Simulation summary

DFT-PBEsol run on Ca1 O6 Sr1 Ti2 (Amm2), -2% (001) biaxial strain finished: electron effective mass = 0.61 m_0
GLLB-SC run on GeSi3O8 (Cmmm), +2.4% biaxial strain in the (001) plane, other dimensions held finished: electron effective mass = 0.44 m_0
PBE+D3(BJ) run on Ga3AlO6 (Cm) finished: electron effective mass = 0.26 m_0
DFT-PBE run on N2 Nb1 Ta1 (Imm2) finished: electron effective mass = 0.47 m_0
DFT-PBEsol run on Pb5 Se1 Te4 (I4/mmm) finished: electron effective mass = 0.15 m_0
DFT-PBEsol run on Ba2 Nb1 O6 Sc1 (Pmm2) finished: electron effective mass = 0.81 m_0
DFT-PBEsol run on tantala (Ta2O5) (Cm), under +1.5% shear between [001] and [010] finished: electron effective mass = 2.41 m_0
DFT (LDA) run on barium hydride iodide (BaHI) (P4/nmm) finished: electron effective mass = 0.45 m_0
DFT-PBE run on Cd2 Hg1 Mg1 Te4 (Cm) finished: electron effective mass = 0.06 m_0
GLLB-SC run on BN (P-6m2), -3% biaxial strain in the (0001) plane finished: electron effective mass = 0.76 m_0
DFT-PBEsol run on Al1 Ga3 N4 (Cm), +1.5% uniaxial deformation along [001] finished: electron effective mass = 0.20 m_0
GFN1-xTB (tight binding) run on C6 Si5 Sn1 (P3m1) finished: electron effective mass = 0.83 m_0